Task: estimate the PBEsol+DMFT result for monoclinic NiRhCo8Pt (space group Cm).
Answer: calculated bandgap energy 0.00 eV

Q: What does hybrid DFT (HSE06) give for monoclinic Ba5CaO6 (space group C2/m)?
A: The volume is 19.9 Å^3/atom.

Task: estimate the DFT (r2SCAN) result for orthorhombic Rh2CoCu2Al5 (space group Amm2).
Answer: density of states within about 0.2 eV of the Fermi energy 0.324 states/eV per atom, electron spin polarization in an energy window around EF 1.35 % and highest spin moment of any atom 1.034 μB

Task: estimate the r2SCAN+SOC result for the (100) face of orthorhombic Ru3Rh (space group Imm2) (8.1 Å slab).
Answer: density of states within about 0.2 eV of the Fermi energy 1.452 states/eV per atom

Q: What does hybrid DFT (HSE06) give for a W-on-In substitution in inverse perovskite Sc3InN (site fraction 1/8)?
A: The density of states within about 0.4 eV of the Fermi energy is 0.294 states/eV per atom.

Q: What does r2SCAN-L give for triclinic Mg4ZnSTe2Se2 (space group P1) (remark: doubtful: it includes the strain energy of another functional's geometry)?
A: The formation energy per atom is -1.13 eV per atom.

Q: What does r2SCAN+D3(BJ)-ATM give for B substituting for C in Sc5C (space group R-3m) (1 in 4)?
A: The density of states within about 0.4 eV of the Fermi energy is 1.286 states/eV per atom.

Task: estimate the r2SCAN+rVV10 result for trigonal Zr3SiS8 (space group P-3m1).
Answer: density of states within about 0.4 eV of the Fermi energy 0.138 states/eV per atom and mixing enthalpy with respect to P-3m1 SiS2 and P-3m1 ZrS2 96.83 meV/atom

Q: What does hybrid DFT (HSE06) give for a neutral vacancy on the S sublattice (site 1 of 3) in monoclinic RbTlS5 (space group Cm) (simulation box of 28 atoms)?
A: The calculated largest Eg near the Fermi energy is 2.586 eV and the calculated E_gap (HOMO-LUMO) is 2.586 eV.

Q: What does DFT (LDA) give for an As-on-S substitution (site 2 of 2) in trigonal Mo4S2SeTe5 (space group P3m1) (site fraction 1/6) (remark: doubtful: it includes the strain energy of another functional's geometry)?
A: The substitution energy E_sub is 1.38 eV.

Q: What does DFT (PBEsol) give for monoclinic GeSnSTe (space group Cm)?
A: The a-axis length is 7.133 angstrom, the b lattice parameter is 4.115 angstrom, the c-axis lattice parameter is 13.84 angstrom, the mass density is 5.826 g/cm³, the avg. NN distance rNN is 2.794 angstrom and the avg. distance from S to its 6 NNs is 2.865 angstrom.

Task: estimate the OFR2 result for triclinic TiCrCo10 (space group P1) (remark: doubtful).
Answer: total magnetic moment per atom 0.83 μB per atom

Task: estimate the vdW-DF2 result for the (100) face of tetragonal RhNi3 (space group I4/mmm) (3.5 Å slab) (remark: doubtful: it includes the strain energy of another functional's geometry).
Answer: specific surface energy 1.58 J m⁻²

Q: What does hybrid DFT (HSE06) give for Mg2OS (space group Pmmn)?
A: The calculated largest Eg near the Fermi energy is 4.377 eV and the calculated E_gap (HOMO-LUMO) is 4.377 eV.

Q: What does GAM give for a (010) film of Ca3YZr2N6 (about 10 Å thick ({11-20} on the underlying hexagonal axes), with Cd for the outermost Ca)?
A: The density of states within about 0.2 eV of the Fermi energy is 0.692 states/eV per atom.

Q: What does PBEsol+D3 give for the (100) face of tetragonal LiSrBi (space group P4/nmm) (7.2 Å slab)?
A: The calculated minimum vertical band gap is 0.473 eV.

Q: What does PET-MAD-S 1.6 (machine-learned potential) give for tetragonal In4GaAs2Sb3 (space group I-4m2)?
A: The min. optical phonon freq. at Γ (imag. as negative) is 37.32 cm⁻¹.

Q: What does hybrid DFT (HSE06) give for a sheet of MoNCl3 (space group P-1) (1 layer)?
A: The calculated bandgap energy is 2.83 eV.

Task: estimate the rVV10 result for a 2D sheet of rhombohedral Pt3TeSe5 (space group R3) (N = 2 layers).
Answer: cleavage energy Ecl 0.58 J m⁻²

Q: What does HSEsol give for Pb substituting for Sn in Nb6MoSn (space group Pm-3) (1 in 4)?
A: The density of states within about 0.4 eV of the Fermi energy is 0.553 states/eV per atom.

Q: What does DFT (PBEsol) give for monoclinic Au3Cd5 (space group C2/c)?
A: The density of states within about 0.4 eV of the Fermi energy is 0.213 states/eV per atom.

Task: estimate the hybrid DFT (HSE06) result for the (10-10) face of rhombohedral LaPt4Zn2Al (space group R-3m) (3.7 Å slab).
Answer: calculated bandgap energy 0.00 eV

Task: estimate the DFT (LDA) result for neutral O in an interstitial position in monoclinic ordered Ga0.4Al0.6N (space group C2/m) (40-atom supercell, elemental reference states) (remark: doubtful: it includes the strain energy of another functional's geometry).
Answer: E_f 0.75 eV

Q: What does MS0 give for the (100) face of monoclinic Nb2Se (space group C2/m) (13.9 Å slab)?
A: The density of states within about 0.2 eV of the Fermi energy is 0.473 states/eV per atom.